Calculated properties

Within r²SCAN, the threading screw (c-type) dislocation in GaN (space group P63mc) (Burgers vector [0001], line along [0001], lowest core structure found, dipole array with cores 18 Å apart) (remark: not checked against measurements) is found to have a smallest bond angle (at the core) of 73 degrees, a largest bond angle (at the core) of 135 degrees, a lowest change in an atom's Voronoi volume from the bulk (at the core) of -11.1 % and a highest change in an atom's Voronoi volume from the bulk (at the core) of 9.0 %. The Frank partial at the edge of a vacancy-type faulted loop in GaP (space group F-43m, #216) (Burgers vector 1/3⟨111⟩, line along ⟨110⟩, fault plane (111), core structure: 5/7 ring, with every atom fourfold, dipole array with cores 16 Å apart) was studied in r²SCAN (remark: not checked against measurements; the cell has little or no gap, so it may not be converged), where its smallest bond angle (at the Ga core) equals 81 degrees and its largest bond angle (at the Ga core) equals 140 degrees. Within r²SCAN, the Frank partial of vacancy type in AlSb (space group F-43m) (Burgers vector 1/3⟨111⟩, line along ⟨110⟩, fault plane (111), lowest core structure found, dipole array with cores 18 Å apart) (remark: not checked against measurements) is found to have a smallest bond angle (at the Sb core) of 70 degrees, a largest bond angle (at the Sb core) of 151 degrees, a lowest change in an atom's Voronoi volume from the bulk (at the Sb core) of -5.5 % and a highest change in an atom's Voronoi volume from the bulk (at the Sb core) of 17.0 %. The undissociated basal screw dislocation in InN (space group P63mc, #186) (Burgers vector 1/3⟨11-20⟩, line along ⟨11-20⟩, core structure: glide set, reconstructed with a double period, dipole array with cores 17 Å apart) was studied in r²SCAN (remark: not checked against measurements), where its smallest bond angle (at the core) equals 84 degrees, its largest bond angle (at the core) equals 137 degrees, its lowest change in an atom's Voronoi volume from the bulk (at the core) equals -16.2 % and its highest change in an atom's Voronoi volume from the bulk (at the core) equals 21.1 %. Within r²SCAN, 90° Shockley partials in BP (space group F-43m, #216) (Burgers vector 1/6⟨112⟩, line along ⟨110⟩, glide plane (111), core structure: glide set, with the single-period reconstruction, dipole array with cores 16 Å apart) (remark: not checked against measurements; the cell has little or no gap, so it may not be converged) is found to have a smallest bond angle (at the P core) of 88 degrees and a largest bond angle (at the P core) of 140 degrees. Within r²SCAN, 30° Shockley partials in GaSb (space group F-43m, #216) (Burgers vector 1/6⟨112⟩, line along ⟨110⟩, glide plane (111), core structure: Ga core: glide set, with its core atoms paired along the line; Sb core: glide set, unreconstructed, dipole array with cores 21 Å apart) (remark: not checked against measurements; the cell has little or no gap, so it may not be converged) is found to have a smallest bond angle (at the Ga core) of 87 degrees and a largest bond angle (at the Ga core) of 130 degrees. Within r²SCAN, 90° Shockley partials in ZnS (space group F-43m, #216) (Burgers vector 1/6⟨112⟩, line along ⟨110⟩, glide plane (111), core structure: glide set, unreconstructed, dipole array with cores 18 Å apart) (remark: not checked against measurements) is found to have a smallest bond angle (at the S core) of 98 degrees, a largest bond angle (at the S core) of 120 degrees, a lowest change in an atom's Voronoi volume from the bulk (at the S core) of -3.2 % and a highest change in an atom's Voronoi volume from the bulk (at the S core) of 7.9 %. Within r²SCAN, the 30° Shockley partial in BN (space group F-43m) (Burgers vector 1/6⟨112⟩, line along ⟨110⟩, glide plane (111), core structure: shuffle set, without the glide set's core column, dipole array with cores 12 Å apart) (remark: not checked against measurements) is found to have a smallest bond angle (at the B core) of 102 degrees, a largest bond angle (at the B core) of 118 degrees, a lowest change in an atom's Voronoi volume from the bulk (at the B core) of -4.3 % and a highest change in an atom's Voronoi volume from the bulk (at the B core) of 29.9 %. Within r²SCAN, 30° Shockley partials in BAs (space group F-43m, #216) (Burgers vector 1/6⟨112⟩, line along ⟨110⟩, glide plane (111), core structure: shuffle set, without the glide set's core column, dipole array with cores 16 Å apart) (remark: not checked against measurements) is found to have a smallest bond angle (at the B core) of 102 degrees, a largest bond angle (at the B core) of 119 degrees, a lowest change in an atom's Voronoi volume from the bulk (at the B core) of -4.7 % and a highest change in an atom's Voronoi volume from the bulk (at the B core) of 28.8 %. 30° Shockley partials in ZnSe (space group F-43m, #216) (Burgers vector 1/6⟨112⟩, line along ⟨110⟩, glide plane (111), core structure: glide set, unreconstructed, dipole array with cores 19 Å apart) was studied in r²SCAN (remark: not checked against measurements), where its smallest bond angle (at the Se core) equals 84 degrees, its largest bond angle (at the Se core) equals 136 degrees, its lowest change in an atom's Voronoi volume from the bulk (at the Se core) equals -2.3 % and its highest change in an atom's Voronoi volume from the bulk (at the Se core) equals 9.3 %. The Frank partial at the edge of a vacancy-type faulted loop in GaAs (space group F-43m, #216) (Burgers vector 1/3⟨111⟩, line along ⟨110⟩, fault plane (111), core structure: 5/7 ring, with every atom fourfold, dipole array with cores 17 Å apart) was studied in r²SCAN (remark: not checked against measurements; the cell has little or no gap, so it may not be converged), where its smallest bond angle (at the Ga core) equals 80 degrees and its largest bond angle (at the Ga core) equals 140 degrees. Within r²SCAN, the full 60° dislocation in ZnTe (space group F-43m, #216) (Burgers vector 1/2⟨110⟩, line along ⟨110⟩, glide plane (111), core structure: glide set, with a 5/7 ring and a single period, dipole array with cores 21 Å apart) (remark: not checked against measurements; the cell has little or no gap, so it may not be converged) is found to have a smallest bond angle (at the Zn core) of 92 degrees and a largest bond angle (at the Zn core) of 148 degrees. The Frank partial at the edge of a vacancy-type faulted loop in Ge (space group Fd-3m, #227) (Burgers vector 1/3⟨111⟩, line along ⟨110⟩, fault plane (111), core structure: 5/7 ring, with every atom fourfold, dipole array with cores 17 Å apart) was studied in r²SCAN (remark: not checked against measurements; the cell has little or no gap, so it may not be converged), where its smallest bond angle (at the core) equals 86 degrees and its largest bond angle (at the core) equals 134 degrees. 30° Shockley partials in InP (space group F-43m, #216) (Burgers vector 1/6⟨112⟩, line along ⟨110⟩, glide plane (111), core structure: glide set, with its core atoms paired along the line, dipole array with cores 20 Å apart) was studied in r²SCAN (remark: not checked against measurements), where its smallest bond angle (at the In core) equals 89 degrees, its largest bond angle (at the In core) equals 128 degrees, its lowest change in an atom's Voronoi volume from the bulk (at the In core) equals -4.1 % and its highest change in an atom's Voronoi volume from the bulk (at the In core) equals 7.3 %. Within r²SCAN, the Frank partial at the edge of a vacancy-type faulted loop in Si (space group Fd-3m, #227) (Burgers vector 1/3⟨111⟩, line along ⟨110⟩, fault plane (111), core structure: 5/7 ring, with every atom fourfold, dipole array with cores 16 Å apart) (remark: not checked against measurements) is found to have a smallest bond angle (at the core) of 85 degrees, a largest bond angle (at the core) of 134 degrees, a lowest change in an atom's Voronoi volume from the bulk (at the core) of -10.0 % and a highest change in an atom's Voronoi volume from the bulk (at the core) of 9.8 %. 90° Shockley partials in InAs (space group F-43m, #216) (Burgers vector 1/6⟨112⟩, line along ⟨110⟩, glide plane (111), core structure: glide set, with the double-period reconstruction, dipole array with cores 21 Å apart) was studied in r²SCAN (remark: not checked against measurements), where its smallest bond angle (at the As core) equals 93 degrees, its largest bond angle (at the As core) equals 132 degrees, its lowest change in an atom's Voronoi volume from the bulk (at the As core) equals -5.5 % and its highest change in an atom's Voronoi volume from the bulk (at the As core) equals 5.9 %.